First-principles data

- CdZn2Se3 (P3m1), at 1.5 GPa: DFT-HSE06 theoretical VBM–CBM gap 1.9 eV
- TaIr (Cmcm): DFT-HSE06 theoretical VBM–CBM gap 0.0 eV
- MgPb3S4 (P3m1): HISS theoretical VBM–CBM gap 1.9 eV
- AgZnInS3 (Cm): DFT-HSE06 theoretical VBM–CBM gap 1.6 eV
- Ta2HfNbC2 (P-1): PBEsol+DMFT theoretical VBM–CBM gap 0.0 eV
- Te (P41): BEEF-vdW theoretical VBM–CBM gap 0.6 eV [measured: Te (helical chains): band gap = 0.33 eV]
- WP4 (C2/m): DFT-HSE06 theoretical VBM–CBM gap 0.0 eV
- BaSrCdCl6 (Imm2): RS-DDH+SOC theoretical VBM–CBM gap 5.5 eV
- RbNa2Bi (Fm-3m): TASK theoretical VBM–CBM gap 2.0 eV
- NbNi5 (Cmmm): HISS theoretical VBM–CBM gap 0.0 eV
- Mg4Zn3O7 (I4/mmm): DFT (LDA) theoretical VBM–CBM gap 2.1 eV
- Ca2TaNO3 (Cmcm), on the lattice of Sr2TaNO3: SCAN theoretical VBM–CBM gap 1.3 eV